Relaxed structures from a DFT study of W on Si's site at the C core of the Frank partial of vacancy type in SiC (P63mc)

They can include metastable forms and reference structures, such as a clean host or a free molecule. Learned potentials proposed many of the starting structures, and made any amorphous part.

The defect in the dipole's cell (C360Si359W, charge +2), relaxed in r2SCAN:
720
Lattice="15.9459 -19.0004 0.0069 16.0182 19.0004 0.1043 0 0 12.3107" pbc="T T T"
Si 21.263 -10.875 0.046
C 15.935 -9.073 0.032
Si 19.472 -8.43 0.05
C 14.196 -6.488 0.049
C 21.252 -8.993 0.053
C 19.481 -6.545 0.072
Si 15.983 -5.93 0.067
Si 21.236 -5.862 0.075
C 16.03 -4.059 0.102
C 21.253 -3.998 0.094
C 10.708 -3.711 0.063
Si 17.796 -3.437 0.108
Si 12.554 -3.341 0.098
C 17.871 -1.564 0.148
Si 21.358 -0.913 0.15
C 8.989 2.885 0.113
Si 10.753 3.766 0.144
Si 21.248 3.988 0.146
Si 16.035 4.057 0.149
C 10.691 5.614 0.112
Si 7.121 5.767 0.064
C 21.275 5.849 0.106
C 16.01 5.93 0.121
Si 12.466 6.384 0.115
Si 17.772 6.569 0.114
C 7.127 7.663 0.064
C 12.47 8.258 0.095
C 17.768 8.462 0.091
Si 10.664 8.691 0.085
Si 15.993 9.078 0.091
C 10.664 10.568 0.065
C 12.688 -1.513 0.177
Si 10.984 -0.878 0.212
Si 16.134 -0.936 0.156
C 16.123 0.929 0.188
Si 14.392 1.551 0.198
Si 19.539 1.55 0.219
C 14.292 3.41 0.156
C 19.491 3.421 0.154
C 11.053 0.916 0.271
C 21.275 0.916 0.302
Si 9.26 1.064 0.324
W 6.473 0.298 1.122
C 25.26 0.46 1.347
C 7.997 -3.341 1.426
Si 4.455 -2.35 1.433
C 4.523 -0.385 1.396
Si 0.784 0.329 1.436
C 16.784 -16.751 1.476
C 18.617 -14.196 1.526
C 13.232 -14.037 1.504
Si 15.028 -13.485 1.517
C 15.042 -11.569 1.545
C 9.731 -11.1 1.52
Si 13.285 -10.823 1.538
C 7.946 -8.392 1.504
Si 11.515 -8.151 1.54
C 6.165 -5.686 1.482
Si 7.972 -5.259 1.472
C 2.63 -2.91 1.453
Si 24.227 -1.102 1.54
C 30.897 -0.304 1.542
Si 27.185 0.532 1.481
C 6.37 2.364 1.512
Si 2.654 2.888 1.479
Si 20.398 -13.502 1.556
C 20.401 -11.582 1.577
Si 18.604 -10.99 1.565
C 18.598 -9.094 1.583
C 13.266 -8.93 1.556
C 23.925 -8.742 1.602
Si 16.829 -8.455 1.578
Si 22.118 -8.3 1.597
C 16.844 -6.566 1.603
C 22.118 -6.434 1.611
C 11.52 -6.266 1.557
Si 18.611 -5.935 1.614
Si 13.342 -5.835 1.59
Si 23.866 -5.707 1.601
C 18.646 -4.063 1.641
C 13.396 -3.983 1.634
C 23.845 -3.888 1.598
Si 15.184 -3.419 1.646
Si 20.397 -3.403 1.641
Si 9.819 -3.029 1.601
Si 25.498 -2.973 1.593
C 29.113 -2.931 1.569
C 27.366 2.521 1.565
Si 29.184 3.028 1.579
Si 8.065 3.371 1.636
Si 23.877 3.798 1.578
C 8.037 5.246 1.618
C 23.932 5.645 1.59
Si 25.753 6.001 1.603
Si 9.788 6.118 1.644
Si 20.415 6.504 1.643
C 9.8 7.991 1.627
Si 7.984 8.385 1.606
C 15.124 8.423 1.634
C 20.417 8.388 1.623
Si 23.994 8.715 1.61
Si 13.332 8.946 1.63
Si 18.655 9.072 1.626
C 13.32 10.844 1.608
C 18.641 10.973 1.608
Si 11.512 11.304 1.602
Si 22.201 11.398 1.605
Si 16.857 11.629 1.606
C 11.498 13.217 1.59
C 16.841 13.553 1.586
Si 13.218 14.09 1.583
Si 18.635 14.159 1.581
Si 14.972 16.755 1.559
C 15.272 -1.554 1.692
C 20.489 -1.543 1.682
Si 13.549 -0.917 1.714
Si 18.731 -0.937 1.691
C 13.56 0.925 1.746
C 18.694 0.927 1.748
Si 16.959 1.562 1.726
C 11.677 3.322 1.698
C 16.894 3.438 1.691
C 22.092 3.358 1.689
Si 13.416 3.994 1.69
Si 18.642 4.054 1.688
C 13.371 5.843 1.659
C 18.64 5.93 1.657
Si 15.129 6.538 1.656
C 9.906 -1.177 1.758
Si 11.829 1.511 1.795
Si 22.167 1.513 1.88
C 8.711 -0.086 1.992
C 7.266 -0.628 2.632
Si 24.479 1.274 2.832
Si 7.177 -2.61 2.945
C 14.041 -16.691 3.009
Si 15.867 -16.093 3.02
Si 12.38 -13.297 3.047
Si 8.849 -7.863 3.044
C 8.834 -5.96 3.026
Si 5.307 -4.98 3.017
C 5.342 -3.018 2.985
C 1.713 -0.324 2.965
C 28.062 -0.269 3.043
Si 3.538 0.313 2.95
C 3.587 2.243 3.007
C 15.913 -14.171 3.052
Si 17.707 -13.549 3.068
C 17.717 -11.634 3.097
C 12.384 -11.384 3.072
Si 15.94 -10.966 3.09
Si 21.263 -10.875 3.125
Si 10.637 -10.573 3.062
C 15.935 -9.072 3.11
C 21.252 -8.992 3.131
C 10.601 -8.68 3.072
Si 14.178 -8.366 3.101
Si 19.472 -8.43 3.128
Si 24.8 -8.035 3.142
C 14.196 -6.488 3.126
C 19.481 -6.544 3.149
C 24.801 -6.166 3.139
Si 15.983 -5.93 3.145
Si 10.663 -5.579 3.095
Si 26.522 -5.264 3.136
C 10.703 -3.706 3.14
Si 22.992 -3.314 3.137
C 26.495 -3.335 3.129
Si 28.158 -2.332 3.103
C 23.155 -1.419 3.111
Si 29.957 0.358 3.078
Si 5.384 2.954 3.061
C 24.698 3.092 3.095
Si 26.542 3.324 3.114
C 5.379 4.891 3.091
C 26.601 5.247 3.138
Si 7.118 5.767 3.149
Si 23.074 6.325 3.14
C 7.127 7.663 3.144
C 23.076 8.201 3.148
C 10.664 10.568 3.144
C 21.303 10.84 3.147
C 15.974 10.981 3.148
Si 14.175 11.553 3.144
Si 19.535 11.574 3.145
C 14.148 13.495 3.125
C 19.525 13.499 3.125
Si 15.927 14.185 3.122
C 15.905 16.117 3.101
Si 17.722 16.745 3.094
Si 21.236 -5.862 3.153
C 16.03 -4.059 3.179
C 21.253 -3.998 3.172
Si 17.795 -3.437 3.186
Si 12.549 -3.34 3.175
C 17.87 -1.564 3.225
C 12.668 -1.51 3.247
Si 16.132 -0.935 3.233
Si 21.358 -0.913 3.227
C 8.975 2.87 3.192
C 14.292 3.409 3.233
C 19.492 3.421 3.231
Si 10.74 3.759 3.225
Si 21.249 3.988 3.223
Si 16.034 4.057 3.226
C 10.688 5.61 3.191
C 21.275 5.849 3.184
C 16.009 5.929 3.199
Si 12.463 6.382 3.194
Si 17.771 6.569 3.192
C 12.469 8.256 3.173
C 17.768 8.462 3.169
Si 10.663 8.691 3.165
Si 21.32 8.947 3.158
Si 15.992 9.077 3.169
Si 10.957 -0.879 3.294
C 11.009 0.911 3.343
C 16.121 0.93 3.264
Si 14.389 1.551 3.275
Si 19.54 1.551 3.296
C 21.276 0.916 3.379
Si 9.198 1.033 3.451
C 4.461 -0.358 4.449
Si 6.26 0.28 4.371
C 25.26 0.46 4.424
C 7.997 -3.343 4.505
C 2.624 -2.905 4.53
Si 4.443 -2.319 4.515
Si 0.776 0.327 4.516
C 16.78 -16.751 4.554
C 18.615 -14.196 4.604
C 13.232 -14.037 4.581
Si 15.028 -13.485 4.595
Si 20.397 -13.501 4.637
C 15.042 -11.569 4.623
C 9.731 -11.1 4.598
Si 18.604 -10.989 4.643
Si 13.285 -10.822 4.616
C 13.266 -8.93 4.633
C 7.945 -8.392 4.582
Si 11.515 -8.151 4.617
C 11.519 -6.265 4.633
C 6.164 -5.686 4.562
Si 7.971 -5.255 4.552
C 29.111 -2.932 4.647
Si 24.227 -1.102 4.618
C 30.891 -0.305 4.621
Si 27.185 0.532 4.559
C 6.331 2.293 4.569
C 27.365 2.521 4.643
Si 2.651 2.887 4.559
Si 14.969 16.754 4.637
C 20.4 -11.581 4.656
C 18.597 -9.093 4.66
C 23.925 -8.743 4.68
Si 16.829 -8.455 4.655
Si 22.118 -8.3 4.675
C 16.844 -6.566 4.68
C 22.118 -6.435 4.689
Si 18.611 -5.935 4.691
Si 13.341 -5.834 4.667
Si 23.866 -5.707 4.679
C 18.646 -4.063 4.718
C 13.395 -3.982 4.71
C 23.845 -3.888 4.676
Si 15.183 -3.419 4.722
Si 20.397 -3.403 4.719
Si 9.817 -3.022 4.688
Si 25.498 -2.974 4.671
Si 29.184 3.028 4.657
Si 8.034 3.323 4.713
Si 23.877 3.798 4.656
C 8.027 5.223 4.696
C 23.932 5.645 4.668
C 13.37 5.841 4.737
C 18.64 5.93 4.735
Si 25.753 6.001 4.681
Si 9.78 6.107 4.723
Si 15.127 6.537 4.734
Si 20.415 6.504 4.721
C 9.798 7.986 4.705
Si 7.983 8.383 4.685
C 15.123 8.422 4.712
C 20.417 8.387 4.701
Si 23.994 8.715 4.689
Si 13.331 8.945 4.708
Si 18.655 9.072 4.705
C 13.32 10.843 4.686
C 18.64 10.972 4.687
Si 11.512 11.303 4.681
Si 22.201 11.4 4.685
Si 16.857 11.629 4.684
C 11.497 13.217 4.668
C 16.84 13.554 4.664
Si 13.217 14.089 4.661
Si 18.634 14.165 4.661
C 15.267 -1.553 4.766
C 20.49 -1.543 4.759
Si 13.541 -0.917 4.788
Si 18.732 -0.937 4.767
C 13.552 0.925 4.817
C 18.694 0.927 4.824
Si 16.959 1.562 4.802
C 11.673 3.318 4.771
C 16.894 3.438 4.768
C 22.092 3.358 4.767
Si 13.412 3.991 4.766
Si 18.642 4.054 4.766
C 9.927 -1.182 4.867
Si 11.815 1.504 4.864
Si 22.167 1.513 4.957
C 8.742 -0.074 5.101
C 7.267 -0.562 5.661
Si 24.479 1.274 5.91
Si 7.169 -2.524 5.987
C 1.708 -0.325 6.045
Si 3.536 0.311 6.022
C 14.04 -16.691 6.087
Si 15.866 -16.094 6.099
C 15.912 -14.171 6.13
Si 17.706 -13.55 6.146
Si 12.38 -13.297 6.125
Si 10.637 -10.573 6.14
C 10.601 -8.679 6.15
Si 8.849 -7.861 6.122
C 8.835 -5.958 6.103
Si 5.308 -4.961 6.093
C 5.341 -3.008 6.055
C 28.061 -0.269 6.121
C 3.577 2.241 6.089
Si 5.384 2.925 6.122
C 17.716 -11.635 6.175
C 12.384 -11.384 6.15
Si 15.94 -10.967 6.167
Si 21.263 -10.877 6.203
C 15.935 -9.073 6.187
C 21.252 -8.993 6.209
Si 14.179 -8.366 6.179
Si 19.473 -8.431 6.206
Si 24.8 -8.036 6.22
C 14.196 -6.488 6.203
C 19.481 -6.545 6.227
C 24.801 -6.167 6.217
Si 15.983 -5.929 6.222
Si 21.236 -5.863 6.23
Si 10.664 -5.579 6.173
Si 26.522 -5.264 6.214
C 21.253 -3.998 6.25
C 10.707 -3.709 6.219
Si 22.992 -3.314 6.214
C 26.495 -3.335 6.207
Si 28.158 -2.332 6.181
C 23.155 -1.419 6.188
Si 29.956 0.357 6.157
C 24.698 3.092 6.173
Si 26.542 3.324 6.192
C 5.379 4.876 6.163
C 26.601 5.247 6.216
Si 7.115 5.757 6.224
Si 23.074 6.325 6.218
C 7.127 7.658 6.221
C 23.076 8.201 6.226
C 17.768 8.461 6.247
Si 10.662 8.688 6.241
Si 21.32 8.948 6.236
Si 15.992 9.077 6.246
C 10.664 10.566 6.221
C 21.303 10.841 6.225
C 15.974 10.981 6.226
Si 14.175 11.553 6.221
Si 19.536 11.578 6.222
C 14.148 13.495 6.203
C 19.527 13.503 6.202
Si 15.926 14.185 6.2
C 15.902 16.117 6.179
Si 17.719 16.747 6.172
C 16.03 -4.059 6.255
Si 17.795 -3.437 6.262
Si 12.551 -3.339 6.253
C 17.87 -1.564 6.3
C 12.682 -1.511 6.331
Si 16.132 -0.936 6.307
Si 21.358 -0.913 6.305
C 16.12 0.929 6.338
Si 14.387 1.55 6.347
C 8.982 2.868 6.27
C 14.291 3.409 6.309
C 19.491 3.421 6.309
Si 10.736 3.754 6.301
Si 21.249 3.988 6.301
Si 16.033 4.056 6.303
C 10.688 5.607 6.267
C 21.275 5.849 6.262
C 16.009 5.929 6.276
Si 12.462 6.38 6.271
Si 17.771 6.569 6.27
C 12.469 8.255 6.251
Si 10.975 -0.874 6.377
C 11.032 0.915 6.431
Si 19.539 1.55 6.374
C 21.275 0.916 6.457
Si 9.22 1.033 6.529
Si 6.332 0.246 7.384
C 4.486 -0.356 7.513
C 25.26 0.46 7.503
C 16.779 -16.752 7.633
C 6.165 -5.679 7.636
Si 7.97 -5.237 7.621
C 7.997 -3.322 7.564
C 2.627 -2.903 7.607
Si 4.449 -2.313 7.583
Si 0.779 0.326 7.593
Si 27.185 0.532 7.637
C 6.344 2.289 7.642
Si 2.652 2.885 7.635
C 18.615 -14.198 7.682
C 13.232 -14.037 7.659
Si 15.028 -13.486 7.673
Si 20.399 -13.51 7.709
C 15.042 -11.569 7.701
C 20.401 -11.586 7.733
C 9.731 -11.1 7.675
Si 18.605 -10.991 7.72
Si 13.285 -10.823 7.693
C 18.598 -9.095 7.738
C 13.266 -8.93 7.711
Si 16.829 -8.455 7.733
C 7.945 -8.391 7.66
Si 11.516 -8.151 7.694
C 11.521 -6.267 7.71
Si 13.343 -5.835 7.744
Si 25.498 -2.973 7.749
C 29.111 -2.932 7.725
Si 24.227 -1.102 7.695
C 30.893 -0.306 7.701
C 27.366 2.521 7.721
Si 29.184 3.028 7.735
Si 23.877 3.798 7.733
C 23.932 5.645 7.745
C 11.497 13.216 7.746
C 16.841 13.555 7.741
Si 13.217 14.089 7.738
Si 18.636 14.167 7.736
Si 14.969 16.754 7.715
C 23.925 -8.744 7.757
Si 22.119 -8.301 7.753
C 16.844 -6.566 7.758
C 22.118 -6.435 7.766
Si 18.611 -5.935 7.768
Si 23.866 -5.707 7.757
C 18.646 -4.063 7.796
C 13.398 -3.984 7.786
C 23.845 -3.888 7.754
Si 15.186 -3.419 7.8
Si 20.397 -3.403 7.796
Si 9.818 -3.02 7.761
C 15.278 -1.555 7.844
C 20.489 -1.543 7.837
Si 18.731 -0.937 7.845
Si 8.034 3.32 7.782
C 11.678 3.322 7.849
C 16.894 3.437 7.845
C 22.092 3.358 7.844
Si 13.414 3.993 7.843
Si 18.642 4.054 7.843
C 8.027 5.221 7.773
C 13.372 5.842 7.814
C 18.64 5.93 7.812
Si 25.753 6.001 7.759
Si 9.78 6.106 7.798
Si 15.128 6.538 7.811
Si 20.415 6.504 7.799
C 9.798 7.984 7.782
Si 7.983 8.382 7.761
C 15.123 8.423 7.789
C 20.417 8.388 7.779
Si 23.994 8.717 7.766
Si 13.331 8.945 7.785
Si 18.655 9.073 7.782
C 13.32 10.843 7.764
C 18.641 10.974 7.764
Si 11.512 11.303 7.758
Si 22.202 11.405 7.761
Si 16.857 11.631 7.761
C 9.941 -1.183 7.948
Si 13.556 -0.917 7.864
C 13.568 0.925 7.896
C 18.693 0.927 7.901
Si 11.836 1.51 7.938
Si 16.958 1.561 7.878
Si 22.167 1.513 8.035
C 8.752 -0.092 8.192
C 7.291 -0.571 8.741
Si 24.479 1.274 8.988
C 5.347 -3.007 9.13
Si 7.177 -2.529 9.056
C 1.723 -0.324 9.122
Si 3.56 0.31 9.082
C 14.041 -16.691 9.166
Si 15.867 -16.094 9.176
C 15.912 -14.171 9.208
Si 17.707 -13.55 9.223
Si 12.38 -13.297 9.202
C 12.384 -11.384 9.228
Si 15.94 -10.967 9.245
Si 10.637 -10.572 9.217
C 10.601 -8.678 9.227
Si 8.849 -7.858 9.197
C 8.835 -5.954 9.176
Si 10.666 -5.58 9.248
Si 5.311 -4.96 9.167
C 28.063 -0.269 9.2
Si 29.959 0.358 9.235
C 3.585 2.239 9.165
Si 5.391 2.921 9.183
C 5.383 4.873 9.241
Si 17.725 16.748 9.247
C 17.717 -11.635 9.252
Si 21.264 -10.878 9.279
C 15.936 -9.073 9.265
C 21.252 -8.994 9.287
Si 14.179 -8.366 9.257
Si 19.473 -8.431 9.283
Si 24.8 -8.035 9.297
C 14.196 -6.488 9.281
C 19.481 -6.545 9.305
C 24.801 -6.167 9.295
Si 15.983 -5.93 9.3
Si 21.236 -5.863 9.308
Si 26.522 -5.264 9.291
C 16.03 -4.059 9.334
C 21.253 -3.998 9.327
C 10.713 -3.713 9.293
Si 17.796 -3.437 9.341
Si 12.556 -3.341 9.329
Si 22.991 -3.314 9.292
C 26.495 -3.335 9.285
Si 28.159 -2.332 9.259
C 23.154 -1.418 9.266
C 8.989 2.871 9.346
C 24.698 3.092 9.251
Si 26.542 3.325 9.269
C 26.601 5.247 9.293
C 10.69 5.61 9.345
Si 7.117 5.758 9.297
C 21.275 5.849 9.34
Si 23.074 6.326 9.296
Si 12.463 6.381 9.348
Si 17.772 6.569 9.347
C 7.127 7.658 9.298
C 23.076 8.201 9.303
C 12.469 8.256 9.328
C 17.768 8.462 9.325
Si 10.662 8.688 9.318
Si 21.321 8.949 9.313
Si 15.993 9.078 9.324
C 10.664 10.566 9.299
C 21.304 10.843 9.301
C 15.975 10.982 9.304
Si 14.175 11.554 9.299
Si 19.537 11.579 9.299
C 14.149 13.496 9.28
C 19.529 13.504 9.279
Si 15.928 14.186 9.277
C 15.906 16.118 9.257
C 17.872 -1.565 9.379
C 12.7 -1.514 9.405
Si 11.001 -0.874 9.441
Si 16.135 -0.936 9.387
Si 21.357 -0.913 9.382
C 16.124 0.929 9.418
Si 14.394 1.551 9.426
C 14.293 3.409 9.387
C 19.491 3.42 9.386
Si 10.743 3.759 9.376
Si 21.248 3.988 9.379
Si 16.035 4.057 9.381
C 16.01 5.929 9.354
C 11.054 0.916 9.502
C 21.274 0.916 9.534
Si 19.538 1.55 9.451
Si 9.252 1.045 9.587
Si 6.349 0.263 10.436
C 8.008 -3.327 10.64
C 4.513 -0.355 10.59
C 25.26 0.46 10.58
C 16.785 -16.751 10.711
C 13.232 -14.037 10.737
C 7.946 -8.39 10.736
C 6.168 -5.681 10.713
Si 7.974 -5.246 10.698
C 2.635 -2.901 10.685
Si 4.459 -2.319 10.656
Si 0.792 0.328 10.667
Si 27.185 0.532 10.715
C 6.354 2.295 10.728
Si 2.656 2.886 10.708
C 18.617 -14.198 10.759
Si 15.028 -13.485 10.75
Si 20.399 -13.506 10.781
C 15.042 -11.569 10.778
C 20.401 -11.585 10.81
C 9.731 -11.1 10.753
Si 18.605 -10.991 10.797
Si 13.285 -10.822 10.771
C 18.598 -9.094 10.815
C 13.266 -8.93 10.788
C 23.925 -8.743 10.834
Si 16.829 -8.455 10.811
Si 22.118 -8.3 10.83
Si 11.515 -8.151 10.772
C 16.844 -6.566 10.836
C 22.118 -6.435 10.844
C 11.52 -6.267 10.789
Si 18.611 -5.935 10.846
Si 13.342 -5.835 10.823
Si 23.866 -5.707 10.834
C 23.845 -3.888 10.831
Si 9.833 -3.027 10.83
Si 25.498 -2.973 10.826
C 29.114 -2.931 10.803
Si 24.227 -1.102 10.773
C 30.901 -0.305 10.78
C 27.365 2.521 10.798
Si 29.184 3.028 10.813
Si 23.877 3.798 10.811
C 8.029 5.226 10.85
C 23.932 5.645 10.823
Si 25.753 6.001 10.836
Si 7.984 8.384 10.837
Si 23.994 8.717 10.843
C 13.32 10.844 10.841
C 18.642 10.974 10.841
Si 11.512 11.303 10.835
Si 22.203 11.403 10.837
Si 16.858 11.631 10.839
C 11.498 13.217 10.823
C 16.844 13.556 10.819
Si 13.218 14.09 10.816
Si 18.638 14.167 10.813
Si 14.973 16.755 10.793
C 18.646 -4.063 10.874
C 13.398 -3.984 10.866
Si 15.186 -3.419 10.879
Si 20.397 -3.403 10.874
C 15.277 -1.555 10.925
C 20.489 -1.543 10.915
Si 13.556 -0.918 10.945
Si 18.731 -0.937 10.924
Si 8.042 3.332 10.855
C 11.681 3.324 10.928
C 16.894 3.438 10.924
C 22.092 3.358 10.922
Si 13.418 3.995 10.921
Si 18.642 4.054 10.921
C 13.373 5.843 10.892
C 18.64 5.93 10.89
Si 9.783 6.11 10.875
Si 15.129 6.538 10.888
Si 20.415 6.504 10.876
C 9.798 7.987 10.86
C 15.124 8.423 10.867
C 20.417 8.388 10.856
Si 13.332 8.946 10.863
Si 18.655 9.073 10.859
C 9.978 -1.189 10.999
C 13.571 0.924 10.977
C 18.694 0.927 10.981
Si 11.844 1.514 11.014
Si 16.959 1.561 10.958
Si 22.166 1.513 11.112
C 8.815 -0.11 11.227
C 7.421 -0.574 11.793
Si 24.479 1.274 12.066
C 14.042 -16.69 12.242
Si 5.312 -4.972 12.244
C 5.353 -3.013 12.209
Si 7.192 -2.583 12.15
C 1.739 -0.325 12.206
Si 3.578 0.317 12.152
C 3.592 2.243 12.244
Si 15.868 -16.093 12.253
C 15.913 -14.171 12.285
Si 17.707 -13.549 12.3
Si 12.38 -13.297 12.28
C 17.717 -11.634 12.33
C 12.384 -11.384 12.305
Si 15.94 -10.967 12.322
Si 10.637 -10.573 12.295
C 10.601 -8.679 12.305
Si 14.178 -8.367 12.334
Si 8.849 -7.861 12.275
C 8.835 -5.957 12.256
Si 10.665 -5.582 12.327
Si 28.159 -2.331 12.336
C 23.155 -1.419 12.344
C 28.063 -0.268 12.276
Si 29.959 0.358 12.311
Si 5.386 2.948 12.256
C 24.697 3.092 12.328
Si 26.542 3.325 12.347
C 5.383 4.886 12.32
C 15.91 16.119 12.335
Si 17.731 16.744 12.326
Si 24.8 -8.035 12.374
C 24.801 -6.166 12.372
Si 26.522 -5.264 12.369
Si 22.992 -3.314 12.37
C 26.495 -3.335 12.362
C 26.601 5.247 12.371
Si 23.074 6.326 12.373
C 23.077 8.201 12.38
Si 21.321 8.948 12.39
C 21.304 10.842 12.378
C 15.975 10.981 12.381
Si 14.175 11.554 12.376
Si 19.537 11.577 12.377
C 14.15 13.496 12.358
C 19.529 13.502 12.357
Si 15.929 14.186 12.354
